{"compound": "RbPtPaS3", "space_group": "Cmcm", "method": "r2SCAN+rVV10", "centroid of the occupied Pa 5f PDOS (E_VBM = 0) [eV]": -1.91, "S 3p PDOS per atom integrated over occupied states": 4.5, "centroid of the occupied S 3p PDOS (E_VBM = 0) [eV]": -3.86}
{"compound": "Cs2SrCeSe4", "space_group": "P2/m", "method": "r2SCAN+rVV10", "centroid of the occupied Se 4p PDOS (E_VBM = 0) [eV]": -1.18}
{"compound": "Cs2GeCl4", "space_group": "I4/mmm", "method": "r2SCAN+rVV10", "centroid of the occupied Cl 3p PDOS (E_VBM = 0) [eV]": -3.29}
{"compound": "RbTlGa2Br8", "space_group": "R-3", "method": "r2SCAN+rVV10", "centroid of the occupied Ga 4s PDOS (E_VBM = 0) [eV]": -7.11, "Ga 4p PDOS per atom integrated over occupied states": 1.6, "Br 4p PDOS per atom integrated over occupied states": 5.3, "centroid of the occupied Br 4p PDOS (E_VBM = 0) [eV]": -1.45}
{"compound": "Rb3Tl3CuCl8", "space_group": "C2/m", "method": "r2SCAN+U+rVV10", "centroid of the occupied Cu 3d PDOS (E_VBM = 0) [eV]": -3.75, "Cl 3p PDOS per atom integrated over occupied states": 5.6, "centroid of the occupied Cl 3p PDOS (E_VBM = 0) [eV]": -1.73}
{"compound": "Rb2HfBrCl5", "space_group": "I4mm", "method": "r2SCAN+rVV10", "centroid of the occupied Cl 3p PDOS (E_VBM = 0) [eV]": -1.74}
{"compound": "Cs2HgTiS4", "space_group": "Fddd", "method": "r2SCAN+rVV10", "centroid of the occupied S 3p PDOS (E_VBM = 0) [eV]": -1.46}
{"compound": "NaTlHgCl4", "space_group": "P21/m", "method": "r2SCAN+rVV10", "centroid of the occupied Cl 3p PDOS (E_VBM = 0) [eV]": -1.64}
{"compound": "LaAg3S3", "space_group": "R-3", "method": "r²SCAN", "centroid of the occupied S 3p PDOS (E_VBM = 0) [eV]": -2.54}
{"compound": "ZnTlSb", "space_group": "Pnma", "method": "r2SCAN+rVV10", "centroid of the occupied Sb 5s PDOS (E_VBM = 0) [eV]": -8.96, "Sb 5p PDOS per atom integrated over occupied states": 4.0, "centroid of the occupied Sb 5p PDOS (E_VBM = 0) [eV]": -2.42}
{"compound": "Hg2Ge2AsP3", "space_group": "C2", "method": "r²SCAN", "centroid of the occupied As 4s PDOS (E_VBM = 0) [eV]": -11.01, "As 4p PDOS per atom integrated over occupied states": 3.8, "centroid of the occupied As 4p PDOS (E_VBM = 0) [eV]": -3.07, "P 3p PDOS per atom integrated over occupied states": 3.9, "centroid of the occupied P 3p PDOS (E_VBM = 0) [eV]": -3.50}
{"compound": "BaAl4Te7", "space_group": "Pmn21", "method": "r2SCAN+rVV10", "centroid of the occupied Te 5p PDOS (E_VBM = 0) [eV]": -2.03}
{"compound": "Pu2H2IBr3", "space_group": "P3m1", "method": "r2SCAN+rVV10", "centroid of the occupied I 5p PDOS (E_VBM = 0) [eV]": -2.67, "Br 4p PDOS per atom integrated over occupied states": 5.2, "centroid of the occupied Br 4p PDOS (E_VBM = 0) [eV]": -3.62}
{"compound": "BaLaCl5", "space_group": "C2/c", "method": "r2SCAN+rVV10", "centroid of the occupied Cl 3p PDOS (E_VBM = 0) [eV]": -1.54}
{"compound": "Ba2SnS5", "space_group": "P21/c", "method": "r2SCAN+rVV10", "centroid of the occupied S 3p PDOS (E_VBM = 0) [eV]": -1.98}
{"compound": "K3GeTe3", "space_group": "C2/c", "method": "r2SCAN+rVV10", "centroid of the occupied Te 5s PDOS (E_VBM = 0) [eV]": -9.94, "Te 5p PDOS per atom integrated over occupied states": 4.8, "centroid of the occupied Te 5p PDOS (E_VBM = 0) [eV]": -1.26}
{"compound": "K3InCl4", "space_group": "Cmmm", "method": "r2SCAN+rVV10", "centroid of the occupied Cl 3p PDOS (E_VBM = 0) [eV]": -2.27}
{"compound": "RbBiIn2I6", "space_group": "R3", "method": "r2SCAN+rVV10", "centroid of the occupied In 5s PDOS (E_VBM = 0) [eV]": -3.31, "In 5p PDOS per atom integrated over occupied states": 1.1, "I 5p PDOS per atom integrated over occupied states": 5.3, "centroid of the occupied I 5p PDOS (E_VBM = 0) [eV]": -2.65}
{"compound": "Cs2CeIn2As4", "space_group": "C2/m", "method": "r2SCAN+rVV10", "centroid of the occupied In 5s PDOS (E_VBM = 0) [eV]": -5.88, "In 5p PDOS per atom integrated over occupied states": 1.7, "As 4s PDOS per atom integrated over occupied states": 1.6, "centroid of the occupied As 4s PDOS (E_VBM = 0) [eV]": -9.78, "As 4p PDOS per atom integrated over occupied states": 3.9, "centroid of the occupied As 4p PDOS (E_VBM = 0) [eV]": -1.69}
{"compound": "KAu2PuBr8", "space_group": "P-1", "method": "r2SCAN+rVV10", "centroid of the occupied Pu 5f PDOS (E_VBM = 0) [eV]": -1.48, "Br 4p PDOS per atom integrated over occupied states": 5.3, "centroid of the occupied Br 4p PDOS (E_VBM = 0) [eV]": -2.10}
{"compound": "ZnInCrS4", "space_group": "Imma", "method": "r²SCAN", "centroid of the occupied Cr 3d PDOS (E_VBM = 0) [eV]": -1.98, "S 3p PDOS per atom integrated over occupied states": 4.8, "centroid of the occupied S 3p PDOS (E_VBM = 0) [eV]": -2.55}
{"compound": "K2NaAlAs2", "space_group": "Ibam", "method": "r2SCAN+rVV10", "centroid of the occupied As 4p PDOS (E_VBM = 0) [eV]": -1.46}
{"compound": "GeTeSe", "space_group": "P1", "method": "r2SCAN+rVV10", "centroid of the occupied Te 5p PDOS (E_VBM = 0) [eV]": -2.63, "Se 4p PDOS per atom integrated over occupied states": 4.4, "centroid of the occupied Se 4p PDOS (E_VBM = 0) [eV]": -3.00}
{"compound": "CdIn2Br4", "space_group": "Pbam", "method": "r2SCAN+rVV10", "centroid of the occupied Br 4p PDOS (E_VBM = 0) [eV]": -2.62}
{"compound": "Tl2PtI4Br2", "space_group": "C2/m", "method": "r2SCAN+rVV10", "centroid of the occupied I 5p PDOS (E_VBM = 0) [eV]": -1.73, "Br 4p PDOS per atom integrated over occupied states": 5.3, "centroid of the occupied Br 4p PDOS (E_VBM = 0) [eV]": -2.28}
{"compound": "Rb2HfBr4Cl2", "space_group": "C2/m", "method": "r2SCAN+rVV10", "centroid of the occupied Cl 3p PDOS (E_VBM = 0) [eV]": -1.97}
{"compound": "BaMgSnTe3", "space_group": "P21/m", "method": "r2SCAN+rVV10", "centroid of the occupied Te 5s PDOS (E_VBM = 0) [eV]": -10.68, "Te 5p PDOS per atom integrated over occupied states": 5.0, "centroid of the occupied Te 5p PDOS (E_VBM = 0) [eV]": -2.13}
{"compound": "GdCrCl6", "space_group": "C2", "method": "r2SCAN+U+rVV10", "centroid of the occupied Cl 3p PDOS (E_VBM = 0) [eV]": -1.73}
{"compound": "AgCrZrS4", "space_group": "Imma", "method": "r²SCAN", "centroid of the occupied S 3p PDOS (E_VBM = 0) [eV]": -3.07}
{"compound": "La2ZrTe5", "space_group": "Pnma", "method": "r2SCAN+rVV10", "centroid of the occupied Te 5s PDOS (E_VBM = 0) [eV]": -11.05, "Te 5p PDOS per atom integrated over occupied states": 4.4, "centroid of the occupied Te 5p PDOS (E_VBM = 0) [eV]": -2.69}
{"compound": "UTeI", "space_group": "Pmmn", "method": "r2SCAN+rVV10", "centroid of the occupied Te 5p PDOS (E_VBM = 0) [eV]": -2.81, "I 5p PDOS per atom integrated over occupied states": 5.2, "centroid of the occupied I 5p PDOS (E_VBM = 0) [eV]": -3.38}
{"compound": "FrCuThS3", "space_group": "Cmcm", "method": "r2SCAN+rVV10", "centroid of the occupied S 3p PDOS (E_VBM = 0) [eV]": -2.41}